Formula & Space group & Case & Method & Remark & Result \\
\hline
Co (0001) surface, no adsorbates & - & etch step SF6(g) → F (on 3 Co) + SF5 (on 2 Co), where the SF5 is held only through its F, with no bond from its S to the surface (SF6 breaking its S-F bond), A = 0.84 nm² per surface cell & transition-state theory on rev-vdW-DF2//r2SCAN+rVV10 & not checked against measurements; a lower path may exist & log10(rate/s⁻¹) per free site, from the gas at 1 Torr and 25 °C 4.6; log10(rate/s⁻¹) per free site, from the gas at 1 Torr and 250 °C 4.3; log10(rate/s⁻¹) per free site, from the gas at 1 Torr and 600 °C 4.4 \\
gaseous InCl2(iPr-amd) & - & name: dichloro(N,N'-diisopropylacetamidinato)indium & G0W0@ωB97X-D3(BJ)//ωB97X-D3(BJ) & not checked against measurements & negative of the energy of occupied level 8 relative to vacuum, counted from the highest, degenerate levels grouped 13.2 eV; negative of the energy of occupied level 9 relative to vacuum, counted from the highest, degenerate levels grouped 13.3 eV; negative of the energy of occupied level 10 relative to vacuum, counted from the highest, degenerate levels grouped 14.0 eV; negative of the energy of occupied level 11 relative to vacuum, counted from the highest, degenerate levels grouped 14.0 eV; negative of the energy of occupied level 12 relative to vacuum, counted from the highest, degenerate levels grouped 14.6 eV; negative of the energy of occupied level 13 relative to vacuum, counted from the highest, degenerate levels grouped 15.2 eV \\
TiO$_2$(001) (anatase, hydroxylated, terminal OH at 4.7 nm⁻²) & - & O atom (in C2H7O3Ti; bonded to C and Ti) of the adsorbed product of the step O-Ti(OMe)3* + H2O → O-Ti(OH)(OMe)2* + MeOH (earlier: Ti(OMe)4 monomer binds at O-H and loses OMe as MeOH), adsorbate coverage of 0.78 per nm² & r2SCAN ΔSCF on r2SCAN+rVV10 geometries & not checked against measurements; the real surface's full reconstruction is left out; the product may have lower forms & core-level O 1s binding-energy shift (relative to O bonded to C and Ti in gaseous Ti(OMe)4) -0.10 eV; initial-state part of the O 1s shift (relative to O bonded to C and Ti in gaseous Ti(OMe)4) 1.15 eV; final-state (screening) part of the O 1s shift (relative to O bonded to C and Ti in gaseous Ti(OMe)4) -1.25 eV \\
GeSi3 & P-4m2 & Mg on Si's site, an ordered alloy, on the 2g site with 2 Si + 2 Ge neighbours at a mean 2.38 Å & DFT-r2SCAN & this charge state isn't settled; may be far off, from a poor partition & Bader charge on Mg for defect charge state q = 0 1.50 e \\
Al–(Me-amd) bond cleavage in Al(Me-amd)(CH$_3$)$_2$* on Al-terminated NiAl(100), giving Al(CH$_3$)$_2$* + Me-amd* & - & Me-amd: N,N'-dimethylacetamidinate & harmonic transition-state theory on optB88-vdW//rev-vdW-DF2 & the same calculation in rev-vdW-DF2 missed its lab check on barriers; the barrier may be far too high, as the path may not begin at the reactant's lowest pose & log10 of the rate constant of the forward reaction in s⁻¹ at 200 °C 6.4; log10 of the rate constant of the forward reaction in s⁻¹ at 300 °C 7.8; log10 of the rate constant of the forward reaction in s⁻¹ at 400 °C 8.7; log10 of the reverse rate constant in s⁻¹ at 300 °C, per site at unit coverages 7.2; common logarithm of the reaction probability per molecule striking the surface from the gas at 300 °C 0.0 \\
beta-Si3N4 & P63/m & Hf on Si's site next to Si on N's site, charge 0, spin 1/2, on the N site with 3 Si at a mean 1.74 Å, about C1 symmetry, nucleus: Si with 4 N at 1.71 to 1.76 Å, 3.49 Å from the atom with the most spin & DD-PBE0 on HSE06 geometries & - & integrated spin magnetization in the atom's Voronoi volume 0.003 electrons \\
α-Al$_2$O$_3$ & - & Ge-Cl pair (Ge$_\text{Al}$–Cl$_\text{O}$), minimum-energy configuration at every charge state & DD-r2SCAN & the supercell may bias an open shell's anisotropy; not checked against measurements & ∂E^f/∂ε$_{biax}$, (001) plane, tensile ε > 0, q = -1, E$_F$ = VBM -862 meV/%; dE_f/dε for uniaxial stress ∥ [100] (ε > 0 in tension, q = -1, E$_F$ = E$_{VBM}$, min. over orientations) -344 meV/%; strain coefficient of the formation energy (tension positive) for uniaxial loading along [100] with free lateral relaxation, most positive over orientations, charge -1, Fermi level at E$_V$ -262 meV/% \\
Ni2Al3 & P-3m1 & interstitial B, another low site, B next to 3 Ni and 4 Al, host Al displaced off the lattice sites, 1.22 Å from the nearest ideal Al site & r2SCAN+rVV10 on rescaled r2SCAN geometries & not checked against measurements; the lowest interstitial has a host atom off its site, which may take a high barrier to reach & ΔE without ZPE vs. the lowest-energy r2SCAN site (B next to 8 Al and 3 Ni, host Ni off-lattice) 0.16 eV \\
the transition state of the gas-phase abstraction RuCl4 + CH3 → RuCl3 + CH3Cl & - & quartet path & ωB97X-D3(BJ) & - & breaking ruthenium–chlorine bond distance 2.29 Å; Ru-Cl Mayer bond order (breaking bond) 0.81; bond-forming C···Cl distance 2.30 Å; BO_Mayer(C–Cl) of the forming bond 0.42 \\
Mo(110), with half a layer of O in threefold hollows (2×1) & - & N atom (in C9H17HfN2; bonded to 2 C and Hf, and to Mo of the surface) of reacted HfCp(NMe2)3 (split into C9H17HfN2 (on Mo and O) and C2H6N (on Mo)), coverage 0.89 per nm² & r2SCAN ΔSCF on r2SCAN+rVV10 geometries & not checked against measurements; other products may be lower & core-level N 1s binding-energy shift (relative to N bonded to 2 C and Hf in gaseous HfCp(NMe2)3, a mean over 3 such atoms, after adding the adsorbate-free surface's work function) 0.38 eV; initial-state part of the N 1s shift (relative to N bonded to 2 C and Hf in gaseous HfCp(NMe2)3, a mean over 3 such atoms, after adding the adsorbate-free surface's work function) 2.51 eV; final-state (screening) part of the N 1s shift (relative to N bonded to 2 C and Hf in gaseous HfCp(NMe2)3, a mean over 3 such atoms, after adding the adsorbate-free surface's work function) -2.13 eV \\
antipolar orthorhombic (Pbca) HfO$_2$ co-doped with 12.5 cat.% Sc and 6.25 cat.% W & - & 0 GPa, Hf$_{26}$Sc$_4$W$_2$O$_{64}$ quasirandom supercell, single configuration & HSE06 on r2SCAN+rVV10 geometries & not checked against measurements & ΔE relative to the polar Pca2_1 phase -4.0 meV per formula unit \\
4H-SiC & P63mc & Ga on Si's site next to vanadium (V, which isn't a vacancy) on Si's site, in its lowest form at each charge & DD-r2SCAN & not checked against measurements & relaxation volume (charge state -1, electron reservoir at the VBM) 8.3 Å³; relaxation volume of the defect with charge -1, electron chemical potential at the CBM 7.8 Å³; ∂E^f/∂ε$_{biax}$, (001) plane, tensile ε > 0, q = -1, E$_F$ = VBM -227 meV/%; dE_f/dε for uniaxial stress ∥ [100] (ε > 0 in tension, q = -1, E$_F$ = E$_{VBM}$, min. over orientations) -96 meV/%; strain coefficient of the formation energy (tension positive) for uniaxial loading along [100] with free lateral relaxation, most positive over orientations, charge -1, Fermi level at E$_V$ -81 meV/% \\
the reaction NH3* + O* → NH2* + OH* on Al/Cu-terminated θ-CuAl2(101) & - & - & RPBE//rev-vdW-DF2 & the surface itself rearranges & activation barrier from reactants adsorbed at infinite separation 0.76 eV \\
stibnite (S$_3$Sb$_2$) & - & interstitial W atom (W$_\text{i}$) & DD-RSH-CAM & this charge state isn't settled & nearest-neighbor W-S distance (charge state -4) 2.31 Å \\
vapor-phase abstraction reaction of RhH(PF$_3$)$_4$ with hydrogen atoms producing Rh(PF$_3$)$_4$ and H$_2$ & - & - & r2SCAN-D4//ωB97X-D3(BJ) & the same calculation in ωB97M-V missed its lab check on transition metals' reaction enthalpies & ΔH of reaction at 298 K -114.4 kJ mol⁻¹ \\
amorphous mixed oxide of indium, gallium and zinc in the atomic proportions 1:1:4 & - & 13 non-hydroxyl O atoms (those within 4 Å of the defect) at interstitial H (charge -1; as a hydroxyl; nearest metals Zn at 2.4 Å, Ga at 2.6 Å, Zn at 2.6 Å, Ga at 2.7 Å and Zn at 2.8 Å) & DFT-r2SCAN & not checked against measurements; a learned potential made the glass; the structure isn't a minimum in HSE06; it may ionize in a larger cell; metals trap two of the electrons, and in HSE06 such forms are almost never as stable as charge +1; includes a lasting rearrangement of the glass; without the cell's charged background, about 0.2 eV higher per unit of positive charge & average initial-state O 1s BE shift vs. the same atoms in the defect-free cell -0.07 eV \\
perovskite BaTiO$_3$ with 1 Ba replaced by Ca and 1 Ti by Hf in a supercell of 8 formula units & - & constant-strain, single-domain values at 0 K for one stress-free quasirandom R3m structure, pseudocubic axes ordered a ≤ b ≤ c & r2SCAN+rVV10 with PBEsol's Born charges and ε∞ & this method missed its lab check; the cell is polar, so this may be a frozen ferroelectric's response & orientationally averaged static dielectric constant 49.9; a-axis static dielectric constant 49.9; total (electronic + ionic) dielectric constant along b 49.9; static dielectric tensor component ε$_{cc}$ 49.9 \\
thermal atomic layer deposition of iridium on the Ir(100) surface from IrCp(C2H4)2 followed by O$_2$ & - & doses: 10 Pa for 2 s then 100 Pa for 10 s, with 5 s purges & a mean-field microkinetic model on optB88-vdW//rev-vdW-DF2 (worse than guessing on published processes) & this model missed its lab check; the model has no sink for the precursor's carbon, so any that stays limits growth; no sign that the precursor is stable; near this end, the outcome rests on a by-product's vapour pressure, which is very unsure; near this end, etching may be this functional's error & high-temperature end of the ALD window for a scan from 50 to 400 °C 375 °C \\
gaseous HfCl(OH)2 & - & name: chlorodihydroxohafnium & G0W0@ωB97X-D3(BJ)//ωB97X-D3(BJ) & not checked against measurements & negative of the energy of occupied level 1 relative to vacuum, counted from the highest, degenerate levels grouped 7.0 eV; negative of the energy of occupied level 2 relative to vacuum, counted from the highest, degenerate levels grouped 11.5 eV; negative of the energy of occupied level 3 relative to vacuum, counted from the highest, degenerate levels grouped 11.6 eV; negative of the energy of occupied level 4 relative to vacuum, counted from the highest, degenerate levels grouped 12.2 eV; negative of the energy of occupied level 5 relative to vacuum, counted from the highest, degenerate levels grouped 12.4 eV; negative of the energy of occupied level 6 relative to vacuum, counted from the highest, degenerate levels grouped 12.6 eV \\
AlN & P63mc & S on N's site at the perfect basal screw dislocation, Burgers vector 1/3⟨11-20⟩, line along ⟨11-20⟩, core structure: shuffle set, in the middle of a six-membered ring, one defect per 12.4 Å of line & dielectric-dependent r2SCAN hybrid on r2SCAN geometries & the same calculation in r2SCAN missed its lab check in Si & dislocation binding energy of the defect with charge +1, positive if attractive 1.27 eV \\
HfO$_2$(-111) (monoclinic, hydroxylated, 2.3 terminal OH nm⁻² + 2.3 bridging OH nm⁻²) & - & surface Hf atom (bonded to 6 O, and to O of the adsorbate; 1.6 Å below the adsorbate-free surface's top heavy atom) beside the adsorbed product of the step O-H* + O-AlMe(OiPr)* → (O)2Al(OiPr)* + CH4 (earlier: AlMe2(OiPr) monomer binds at O-H and loses Me as CH4), adsorbate coverage of 0.76 per nm² & HSE06 ΔSCF on r2SCAN+rVV10 geometries & its lab check passed, but had no case like this; its calibration, in a metal, may not carry over; the product may have lower forms; less sure for a transition metal in a compound & Hf 4f7/2 binding energy (referenced to the vacuum level of the adsorbate-free surface, calibrated to one measured line) 21.59 eV \\
ordered Mg$_{0.5}$Zn$_{0.5}$O & Pmc2$_1$, no. 26 & N at the O position (N$_\text{O}$), ordered alloy, 2a site coordinated by 2 Mg and 2 Zn at an average distance of 1.98 Å & G0W0 from r2SCAN + r2SCAN relaxation energies & the host's gap may be too narrow; not converged with the cell's size; not checked against measurements & charge-state transition level (0/-) referenced to the VBM 2.86 eV \\
aqueous oxidation of the Si-H bond of SiH(CH3)2-H (a cluster model of hydrogen-rich SiC or SiCO) by peracetic acid & - & etchant conc. 1 M, single-step oxidation, 3 added explicit H₂O & LC-ωPBE-D3(BJ)/SMD//B3LYP-D4 & this method missed its lab check & ΔG of the reactant complex vs. separated reactants (25 °C) 22.3 kJ mol⁻¹; free energy barrier from the separated reactants at 25 °C for forming Si–O and H–O bonds and breaking Si–H and O–O bonds with transfer of 2 H 156.3 kJ mol⁻¹; ΔG(separated reactants → product complex) at 25 °C -416.4 kJ mol⁻¹ \\
vapor-phase conversion of RhCl(PF₃)₂ and SiH(CH₃)₃ into RhH(PF₃)₂ and SiCl(CH₃)₃ by exchange of ligands & - & - & transition-state theory with Eckart tunneling on ωB97M-V//ωB97X-D3(BJ) & not checked against measurements; one step's saddle wasn't found in DFT; overstated, as the saddle lies below the reactants & log10 of the reaction efficiency k/k$_{coll}$ at 100 °C in the high-pressure limit 0.0; log10 of the reaction efficiency k/k$_{coll}$ at 200 °C in the high-pressure limit -0.1; log10 of the reaction efficiency k/k$_{coll}$ at 300 °C in the high-pressure limit -0.7; log10 of the reaction efficiency k/k$_{coll}$ at 400 °C in the high-pressure limit -1.5 \\
NH2 adsorbed on Rh(211) precovered with 1.7 hfac per nm² & - & 1.78 nm² cell, hfac: hexafluoroacetylacetonate & rev-vdW-DF2 & this method missed its lab check on clean surfaces; the layer has a lower arrangement that the search missed; the search may have missed a lower arrangement of the layer; the clean surface's cell may differ in width & ΔΔE_ads vs. clean surface (positive = weaker binding) -0.09 eV \\
N$_2$O* → N$_2$* + O*, Ru(0001), 3.1 Me-amd nm⁻² precoverage & - & 1.59 nm² cell, Me-amd: N,N'-dimethylacetamidinate & r2SCAN+rVV10//rev-vdW-DF2 & the same calculation in rev-vdW-DF2 missed its lab check on clean surfaces' barriers; the saddle has no imaginary mode on a rigid slab; the saddle is mainly another motion than the bond's breaking & activation barrier relative to the adsorbed reactant 0.25 eV; reverse activation energy relative to the separately adsorbed products 3.23 eV; apparent activation energy relative to the gas-phase reactant -1.24 eV \\
zircon-type O$_4$SiZr & - & H-La pair (H$_\text{i}$–La$_\text{Zr}$), minimum-energy configuration at every charge state & DFT-r2SCAN & not checked against measurements & relaxation volume of the defect with charge 0 19.0 Å³; dE_f/dε for biaxial strain in the (001) plane, tension positive, q = 0 -377 meV/%; strain derivative of the defect formation energy for uniaxial stress along [100] (tensile strain positive), charge state 0, minimum over defect orientations -214 meV/%; strain derivative of the defect formation energy for uniaxial stress along [100] (tensile strain positive), charge state 0, maximum over defect orientations -146 meV/% \\
isolated Hf adatom on single-layer hexagonal BN & - & - & transition-state theory on rev-vdW-DF2 with r2SCAN+rVV10's prefactor & the same calculation in r2SCAN+rVV10 missed its lab check on barriers & hopping rate per path in the easiest direction at 25 °C 3.4e+10 s⁻¹; hopping rate per path in the easiest direction at 100 °C 7.9e+10 s⁻¹ \\
amorphous mixed oxide of indium, gallium and zinc in the atomic proportions 3:2:1 & - & Ga atom (bonded to 5 O; to 4 O without the defect; 3.20 Å from the defect) at an O vacancy (charge +2; the missing O was bonded to 2 In, 1 Ga and 1 Zn; nearest metals In at 2.5 Å, Zn at 2.5 Å, In at 2.6 Å, Ga at 3.1 Å and Ga at 3.1 Å) & HSE06 on r2SCAN geometries & such values missed their lab check; a learned potential made the glass & NQCC C_Q for Ga-71 -19.3 MHz \\
film of HfO$_2$ on SiO$_2$-covered Si(110) & - & O atom (bonded to 2 Hf at 1.89 to 2.06 Å with an angle of 132°; 3.4 Å from the defect's centre; 3.2 Å into the amorphous HfO2 from the SiO2/HfO2 interface nearest the channel's lower face) at interstitial H (charge -1; 3.7 Å into the amorphous HfO2 from the SiO2/HfO2 interface nearest the channel's lower face) in a stack & PBEsol ΔSCF on HSE06 geometries & atoms' shifts narrowly missed their lab check; one small model of the interface; includes a wider rearrangement of the stack & O 1s chemical shift relative to the same atom in the absence of the defect -0.04 eV; initial-state component of the O 1s CLS vs. the same atom in the defect-free cell 0.05 eV; core-hole screening contribution to the O 1s shift with respect to the same atom in the absence of the defect -0.09 eV \\
Cu-on-Mo substitution at the tetragonal-MoSi$_2$(110)/3C-SiC(111) coincidence interface, Si-terminated on the SiC side & - & substituting at the most open Mo lattice site, areal density one solute per 0.71 nm², 4:9 cell matching, rotation angle 0.1°, SiC in-plane strains of -2% and -2.3% & DFT-r2SCAN & not checked against measurements; an idealized interface, with no sites tried inside the SiC & segregation energy E$_{seg}$ (zero: solute substituting in bulk MoSi$_2$, negative: bound) -2.15 eV \\
gaseous Ti(CH2tBu)Cl3 & - & name: trichloro(neopentyl)titanium & PBE0-D3(BJ)//ωB97X-D3(BJ) & not checked against measurements; the ion is at best metastable & AIE 8.88 eV \\